DFT results

When NbPd4 (space group I4/m) (-0.5% biaxial strain parallel to (001)) is calculated with PET-OMat-S (machine-learned potential) (remark: without LO-TO splitting), the highest phonon wavenumber at q = 0 (without LO–TO splitting) is 192 cm⁻¹.
When tetradymite (Bi2Te2S) (space group R-3m) (-1% uniaxial strain along [11-20]) is calculated with r2SCAN+rVV10 (remark: without LO-TO splitting), the highest phonon wavenumber at q = 0 (without LO–TO splitting) is 204 cm⁻¹.
We ran HSE12s on WAs2 (space group P63/mmc) (remark: without LO-TO splitting) and found that its highest phonon wavenumber at q = 0 (without LO–TO splitting) is 361 cm⁻¹.
We ran PBEsol on BaCa2S3 (space group Immm) (remark: without LO-TO splitting) and found that its highest phonon wavenumber at q = 0 (without LO–TO splitting) is 309 cm⁻¹.
When ordered W0.5Mo0.5Si0.5Ge1.5 (space group Cm) ([100] axis strained uniaxially by +1%) is calculated with PBEsol (remark: without LO-TO splitting), the highest phonon wavenumber at q = 0 (without LO–TO splitting) is 345 cm⁻¹.
When Hf2NbInC (space group P4/mmm) is calculated with PET-OMat-S (machine-learned potential) (remark: without LO-TO splitting), the highest phonon wavenumber at q = 0 (without LO–TO splitting) is 666 cm⁻¹.
We ran PBEsol on Na4H2O2BrCl (space group Pm) (remark: without LO-TO splitting) and found that its highest phonon wavenumber at q = 0 (without LO–TO splitting) is 3623 cm⁻¹.
We ran r2SCAN+rVV10 on HfNbPtS6 (space group P3m1) (remark: without LO-TO splitting) and found that its highest phonon wavenumber at q = 0 (without LO–TO splitting) is 377 cm⁻¹.